Computed values

According to TASK on r2SCAN+rVV10 geometries, a short-circuited W(110)/Hf0.5Zr0.5O2(001)/W(110) capacitor with a polar Pca2_1 film (8 cation planes thick, ordered alloy, bcc W strained to fit the film, single domain, polarization counted from cubic fluorite, with Si in place of all the outermost cations at its top interface) (remark: not checked against measurements; an interface reacted; such voltages were far off in lab checks, mostly with the wrong sign) has a built-in potential V_bi (n-type Schottky barrier at the top electrode minus that at the bottom, at D = 0) of -0.34 V.
According to r2SCAN, Si on Zr's site next to interstitial O in monoclinic ZrO2 (space group P21/c) (charge -2, on the O site with 3 Zr at 2.05 to 2.16 Å) (remark: such values missed their lab check) has a defect-induced change in the 1s binding energy of one oxygen atom 0.5 Å from the center of the defect (initial-state model, relative to the perfect crystal) of -0.63 eV, a defect-induced change in the 1s binding energy of one oxygen atom 2.2 Å from the center of the defect (initial-state model, relative to the perfect crystal) of 0.16 eV, a defect-induced change in the 1s binding energy of one oxygen atom 2.3 Å from the center of the defect (initial-state model, relative to the perfect crystal) of -0.26 eV, a defect-induced change in the 1s binding energy of one oxygen atom 2.4 Å from the center of the defect (initial-state model, relative to the perfect crystal) of -0.27 eV, a defect-induced change in the 1s binding energy of one oxygen atom 2.5 Å from the center of the defect (initial-state model, relative to the perfect crystal) of -0.97 eV and a defect-induced change in the 1s binding energy of one oxygen atom 2.8 Å from the center of the defect (initial-state model, relative to the perfect crystal) of -0.34 eV.
According to rev-vdW-DF2, the reaction MoO2(acac)* → MoO2* + acac* on Mo(111) (acac: acetylacetonate) (remark: this method puts whole depositions too far uphill) has a reaction energy at infinite separation of the adsorbed species of -0.58 eV.
At the ωB97M-V/SMD//B3LYP-D4 level, the first transition state in the aqueous cleavage of the Ga-As bond of Ga(OH)2(H2O)-AsH2 (a cluster model of GaAs) by OH⁻ (3 further explicit waters, etchant at 1 mol/L, hydrolysis; at this point: Ga-O forms and Ga-As breaks) shows a Wiberg bond index of the Ga–As bond to the leaving group of 0.24, an IAO partial charge of the central Ga of 1.27 e, an IAO partial charge of the leaving arsenic atom of -0.62 e and a Wiberg bond index (WBI) for the incipient Ga–O bond of 0.40.
According to rev-vdW-DF2, SiH3SiH2SiH2 adsorbed on Si-terminated C54-TiSi2(111) precovered with 17.6 Ti per nm² (1.36 nm² cell) (remark: the program warned about an electronic state; an adsorbed state may be short-lived) has a nearest surface Ti distance from adsorbate Si of 2.54 Å, a nearest surface Ti distance from adsorbate H of 1.95 Å, a d_max(Si-H) within the adsorbate of 1.63 Å and a longest Si-Si bond length in the adsorbate of 2.36 Å.
At the transition-state theory on ωB97M(2)//PBE0-D3(BJ) level, the gas-phase reaction Si(iBu)(OMe)3 → SiH(OMe)3 + Me2C=CH2 (remark: not checked against measurements) shows a common logarithm of the unimolecular rate coefficient in the high-pressure limit (s⁻¹), 200 °C of -21.6, a common logarithm of the unimolecular rate coefficient in the high-pressure limit (s⁻¹), 300 °C of -15.5 and a common logarithm of the unimolecular rate coefficient in the high-pressure limit (s⁻¹), 400 °C of -11.2.
At the r2SCAN level, an O atom (bonded to 4 Zn; 3.79 Å from the defect) at an O vacancy holding one H (charge +1; as H on metal; the missing O was bonded to 2 In and 2 Zn; nearest metals In at 2.0 Å, Zn at 2.2 Å, Zn at 2.2 Å, In at 2.6 Å and Zn at 3.2 Å) in InGaZnO4 (amorphous) (remark: such values missed their lab check; a learned potential made the glass) shows a C_Q(¹⁷O) of 3.27 MHz and a η (EFG) of 0.44.
At the r2SCAN on HSE06 geometries level, an interstitial Ta atom (Ta(i)) in Si (charge 0, spin 1/2, about C3v symmetry, nucleus: Si with 4 Si at 2.34 to 2.35 Å, 4.53 Å from the atom with the most spin, mean of 3 alike) (remark: sensitive to the k-mesh) shows a net spin within the atom's Voronoi cell of 0.006 electrons.